## Mg2CoPtSb2 (P-4m2)
r2SCAN+rVV10 results
remark: doubtful: it includes the strain energy of another functional's geometry
ΔH_mix relative to MgCoSb (F-43m) and MgPtSb (F-43m): -8.898 meV per atom